## (101̄)-oriented monoclinic WNb₁₂O₃₃ surface
r²SCAN results
γ_surf: 0.87 J m⁻²